DFT results

formula  case  theory  remark  infrared intensity (per cell, field normal to the surface) [km/mol]
clean, 2×1-reconstructed (001) face of silicon  band of the symmetric C-H stretch of CH3 bonded to Si (one mode per cell) at the reacting site after the step SiH3CH3(g) → SiH2CH3* + H* (at the two atoms of one dimer (bare Si and bare Si)), cell area 2.4 nm²  rev-vdW-DF2  not checked against measurements; the product may have lower forms  0.1
α-quartz SiO2(0001) with 9.7 F per nm²  band of the Si-F stretch of F bonded to Si (the higher in wavenumber of 2 such; one mode per cell), cell area 1.4 nm²  DFT-PBEsol  not checked against measurements  440
β-Si3N4(0001) surface terminated with 6.0 NH2 and 6.0 NH per nm²  band of the bend of NH bonded to two Si (mixed with the antisymmetric Si-N stretch of NH bonded to two Si; the 2nd highest in wavenumber of 3 such; one mode per cell) at the reacting site after the step Mo(CO)6 → Mo(CO)5* + CO, cell area 1.5 nm²  rev-vdW-DF2  not checked against measurements; the product may have lower forms  8.7